Relaxed structures from a DFT study of the aqueous oxidation of the Si-As bond of SiH2(OH)-AsH2 (a cluster model of arsenic-doped silicon) by H2O2 with F⁻; 3 further explicit waters, its parts already together, multistep oxidation

They can include metastable forms and fragments. Learned potentials proposed many of the starting structures.

The reactants' complex (1 As, 1 F, 13 H, 6 O and 1 Si atoms, charge -1, singlet), relaxed in B3LYP-D4 in a continuum of water:
22
pbc="F F F"
O 1.613 1.232 -0.411
Si 0.742 1.366 -1.808
As -1.597 1.336 -1.361
O 0.528 -1.501 2.708
O -0.597 -0.602 2.611
F 1.886 -1.048 0.589
O 0.241 2 1.958
O -1.929 -1.62 0.52
O 0.27 -2.504 -0.843
H 1.738 0.305 -0.009
H 1.032 0.227 -2.721
H 1.165 2.633 -2.456
H -1.655 2.808 -0.971
H -1.943 1.608 -2.823
H 1.08 -1.278 1.894
H -1.141 -0.995 1.866
H -0.058 1.097 2.203
H 0.747 1.855 1.132
H -1.176 -1.982 -0.016
H -2.178 -0.809 0.04
H 0.94 -1.957 -0.349
H 0.293 -2.173 -1.754

The products' complex (1 As, 1 F, 13 H, 6 O and 1 Si atoms, charge -1, singlet), relaxed in B3LYP-D4 in a continuum of water:
22
pbc="F F F"
O -1.14 1.461 -0.117
Si -0.165 1.266 -1.419
As -0.757 -1.658 -2.518
O -0.341 -1.348 2.183
O 0.226 -0.314 -1.691
F -0.077 1.291 2.145
O 1.803 -1.467 0.318
O -2.613 -0.926 0.603
O 2.443 0.913 1.622
H -0.716 1.417 0.811
H 1.122 1.968 -1.206
H -0.905 1.791 -2.588
H -0.401 -1.234 -3.946
H -2.081 -0.892 -2.569
H 0.378 -1.567 1.55
H -0.261 -0.364 2.268
H 2.145 -0.648 0.748
H 1.28 -1.126 -0.44
H -1.862 -1.208 1.175
H -2.288 -0.079 0.241
H 1.49 1.125 1.834
H 2.72 1.598 0.995

An intermediate (1 As, 1 F, 13 H, 6 O and 1 Si atoms, charge -1, singlet), relaxed in B3LYP-D4 in a continuum of water:
22
pbc="F F F"
O -1.063 0.233 0.026
Si -0.657 1.329 1.253
As 1.759 1.552 0.303
O 2.963 -1.488 -0.213
O 1.901 -2 -1.041
F -2.208 1.083 1.982
O 0.362 -0.034 -2.299
O -3.642 -0.441 -0.63
O -0.192 -2.357 0.587
H -0.514 0.224 -0.798
H 0.029 0.833 2.478
H -0.915 2.778 1.053
H 2.258 2.602 1.295
H 1.628 2.549 -0.848
H 2.725 -0.524 -0.1
H 1.171 -2.204 -0.385
H 0.88 0.767 -2.468
H 1.014 -0.683 -1.948
H -2.732 -0.175 -0.353
H -4.209 -0.166 0.104
H -0.591 -1.463 0.475
H 0.033 -2.418 1.528

An intermediate (1 As, 1 F, 13 H, 6 O and 1 Si atoms, charge -1, singlet), relaxed in B3LYP-D4 in a continuum of water:
22
pbc="F F F"
O -1.646 0.533 0.29
Si -1.891 1.332 1.688
As 1.626 0.238 1.691
O 1.901 -2.484 -0.151
O 1.067 -2.258 -1.308
F -3.424 1.9 1.683
O 1.772 0.357 -1.886
O -0.587 1.695 -1.787
O -1.374 -2.149 -0.232
H -1.265 0.999 -0.523
H -1.845 0.385 2.812
H -1.049 2.532 1.821
H 3.015 0.392 2.326
H 1.822 1.494 0.831
H 1.883 -1.594 0.342
H 0.141 -2.254 -0.923
H 2.047 0.548 -0.967
H 1.498 -0.588 -1.825
H 0.278 1.217 -1.907
H -1.089 1.535 -2.601
H -1.495 -1.2 0.016
H -1.386 -2.631 0.609

An intermediate (1 As, 1 F, 13 H, 6 O and 1 Si atoms, charge -1, singlet), relaxed in B3LYP-D4 in a continuum of water:
22
pbc="F F F"
O -0.525 -0.694 1.402
Si 0.872 -1.5 0.84
As 1.861 -1.775 3.192
O 0.396 -1.227 -0.883
O -0.824 -1.912 -1.284
F -2.499 0.187 -1.672
O -1.66 1.368 0.186
O 1.065 0.826 -2.491
O 0.362 2.82 -0.786
H -0.573 -0.653 2.369
H 2.102 -0.745 0.45
H 0.791 -2.983 0.711
H 0.596 -2.21 3.939
H 1.738 -0.326 3.671
H 0.798 0.047 -1.931
H -1.45 -1.163 -1.432
H -0.928 1.968 -0.138
H -2.129 0.772 -0.82
H -1.207 0.635 0.696
H 0.48 0.794 -3.263
H 0.65 2.164 -1.475
H 0.084 3.607 -1.279

An intermediate (1 As, 1 F, 13 H, 6 O and 1 Si atoms, charge -1, singlet), relaxed in B3LYP-D4 in a continuum of water:
22
pbc="F F F"
O -0.061 -0.465 0.958
Si 0.26 -2.089 -0.196
As 1.446 -0.7 -1.752
O 0.565 -3.677 -0.963
O -0.232 -3.873 -2.161
F -1.636 1.294 0.126
O 2.059 1.217 1.208
O 0.359 2.96 -0.034
O -2.999 2.216 2.157
H -0.737 0.214 0.602
H 1.065 -2.57 0.954
H -1.219 -2.169 -0.24
H 1.157 -1.534 -2.995
H 0.286 0.252 -2.012
H 0.134 3.746 0.486
H 0.356 -3.553 -2.869
H 1.528 1.927 0.763
H 2.659 0.894 0.518
H 0.755 0.073 1.149
H -0.45 2.376 0.008
H -2.48 1.842 1.395
H -2.815 1.62 2.898
